According to r2SCAN with HSE06 band edges, the Nd<sub>Ba</sub> defect in BaMg<sub>3</sub>(CO<sub>3</sub>)<sub>4</sub> (R32) (at the allowed chemical potentials that minimize its formation energy) (remark: further charges may be stable) has a formation energy for E<sub>F</sub> in the middle of the band gap of 0.21 eV.

At the r2SCAN with HSE06 band edges level, the Cl<sub>O</sub> defect in CaGe<sub>2</sub>O<sub>5</sub> (P-1) (Wyckoff position 2i (0.38, 0.23, 0.07), at the chemical potential limit that most favours the defect) shows a formation energy for E<sub>F</sub> in the middle of the band gap of 1.46 eV.

According to r2SCAN with HSE06 band edges, the In<sub>i</sub> defect in Sc<sub>2</sub>In<sub>4</sub>O<sub>9</sub> (P-3c1) (at the allowed chemical potentials that minimize its formation energy) (remark: further charges may be stable) has a formation energy for E<sub>F</sub> in the middle of the band gap of 0.33 eV.

At the r2SCAN+rVV10 with HSE06 band edges level, Cl on O's site in Ba2OSe (Pmn21) (in the growth that favours it most) (remark: further charges may be stable) shows a formation energy for E<sub>F</sub> in the middle of the band gap of -0.70 eV.

According to r2SCAN with HSE06 band edges, Sn vacancy in SrSnO3 (Imma) (in the growth that favours it most) (remark: The perfect crystal gains by a distortion that a defect or a carrier set off in another calculation, so it is probably unstable at 0 K, and these numbers are for the undistorted form) has a formation energy for E<sub>F</sub> in the middle of the band gap of 6.42 eV.

According to r2SCAN with HSE06 band edges, the C<sub>N</sub> defect in Hf<sub>2</sub>ON<sub>2</sub> (I4/mmm) (at the allowed chemical potentials that minimize its formation energy) has a formation energy for E<sub>F</sub> in the middle of the band gap of 2.45 eV.

According to r2SCAN with HSE06 band edges, the Nb<sub>Sc</sub> defect in Sc<sub>11</sub>Nb<sub>3</sub>O<sub>24</sub> (P1) (1a position (0.51, 0.51, 0.5), optimal growth conditions for forming this defect) (remark: further charges may be stable) has a formation energy for E<sub>F</sub> in the middle of the band gap of -2.71 eV.

According to r2SCAN with HSE06 band edges, the Mg<sub>In</sub> defect in silver indium tungsten oxide (AgInW<sub>2</sub>O<sub>8</sub>) (P2/c) (at the allowed chemical potentials that minimize its formation energy) (remark: further charges may be stable) has a formation energy for E<sub>F</sub> in the middle of the band gap of 0.32 eV.

At the r2SCAN with HSE06 band edges level, the K<sub>Ba</sub> defect in BaSbO<sub>2</sub>Cl (Cmcm) (at the allowed chemical potentials that minimize its formation energy) (remark: further charges may be stable) shows a formation energy for E<sub>F</sub> in the middle of the band gap of 0.00 eV.

According to r2SCAN with HSE06 band edges, the N<sub>O</sub> defect in yttrium monoaluminate (YAlO<sub>3</sub>) (Pnma) (8d (0.21, 0.54, 0.71), at the defect's most favourable chemical potentials) (remark: further charges may be stable) has a formation energy for E<sub>F</sub> in the middle of the band gap of 1.29 eV.

According to r2SCAN with HSE06 band edges, interstitial Ba in Ba4Zr3O10 (I4/mmm) (in the growth that favours it most) (remark: further charges may be stable) has a formation energy for E<sub>F</sub> in the middle of the band gap of 0.60 eV.

According to r2SCAN with HSE06 band edges, Mg on In's site in Ca3In2Si3O12 (Ia-3d) (in the growth that favours it most) (remark: further charges may be stable) has a formation energy for E<sub>F</sub> in the middle of the band gap of 0.04 eV.

At the r2SCAN with HSE06 band edges level, Sb on Sn's site in ZnSnF6 (R-3) (in the growth that favours it most) (remark: further charges may be stable) shows a formation energy for E<sub>F</sub> in the middle of the band gap of -0.83 eV.

According to r2SCAN with HSE06 band edges, interstitial Nb in Ba2Nb2O7 (Cmc21) (in the growth that favours it most) (remark: further charges may be stable) has a formation energy for E<sub>F</sub> in the middle of the band gap of -5.22 eV.

At the r2SCAN with HSE06 band edges level, a substitutional vanadium impurity at the Ta site in Ba<sub>5</sub>Ta<sub>4</sub>O<sub>15</sub> (P-3m1) (2c site at fractional coordinates (0, 0, 0.31), growth optimized for forming this defect) shows a formation energy for E<sub>F</sub> in the middle of the band gap of 0.53 eV.

According to r2SCAN with HSE06 band edges, Eu on Ca's site in Ca(SCN)2 (C2/c) (in equilibrium with the phases into which the crystal would decompose) has a formation energy for E<sub>F</sub> in the middle of the band gap of 0.07 eV.

At the r2SCAN+rVV10 with HSE06 band edges level, the Cl<sub>O</sub> defect in α-vanadia (Pmmn) (Wyckoff 4e, fractional coordinates (0.25, 0.1, 0.49), defect formation energy minimized over allowed chemical potentials) (remark: further charges may be stable) shows a formation energy for E<sub>F</sub> in the middle of the band gap of 0.60 eV.

At the r2SCAN+rVV10 with HSE06 band edges level, interstitial Cd in MgCdSe2 (R3m) (in the growth that favours it most) (remark: further charges may be stable) shows a formation energy for E<sub>F</sub> in the middle of the band gap of 0.76 eV.

At the r2SCAN with HSE06 band edges level, the Gd<sub>Ca</sub> defect in CaB<sub>2</sub>C<sub>2</sub> (I4/mcm) (at the allowed chemical potentials that minimize its formation energy) (remark: further charges may be stable; Its formation energy is below zero at every Fermi level, so either the crystal takes up this defect in bulk, or a competing phase that would limit it isn't listed) shows a formation energy for E<sub>F</sub> in the middle of the band gap of -0.60 eV.

According to r2SCAN with HSE06 band edges, the Hf<sub>Ti</sub> defect in ordered Hf<sub>0.5</sub>Ti<sub>0.5</sub>O<sub>2</sub> (I4<sub>1</sub>/a) (at the allowed chemical potentials that minimize its formation energy) has a formation energy for E<sub>F</sub> in the middle of the band gap of 0.18 eV.

At the r2SCAN+rVV10 with HSE06 band edges level, the Mn<sub>Sb</sub> defect in Sb<sub>2</sub>TeSe<sub>2</sub> (R3m) (3a position (0, 0, 0.21), optimal growth conditions for forming this defect) (remark: further charges may be stable) shows a formation energy for E<sub>F</sub> in the middle of the band gap of -0.07 eV.

According to r2SCAN with HSE06 band edges, the Mg<sub>In</sub> defect in indium pyrosilicate (In<sub>2</sub>Si<sub>2</sub>O<sub>7</sub>) (C2/m) (at the allowed chemical potentials that minimize its formation energy) (remark: further charges may be stable) has a formation energy for E<sub>F</sub> in the middle of the band gap of 0.96 eV.

According to r2SCAN with HSE06 band edges, the Pb<sub>Bi</sub> defect in RbBiCr<sub>4</sub>O<sub>14</sub> (P2<sub>1</sub>/c) (chemical potential limit: equilibrium with host decomposition phases) has a formation energy for E<sub>F</sub> in the middle of the band gap of 0.66 eV.

According to r2SCAN with HSE06 band edges, Nb on Hf's site in Lu4Hf3O12 (P-1) (site 1a at 0 0 0, in the growth that favours it most) has a formation energy for E<sub>F</sub> in the middle of the band gap of -0.60 eV.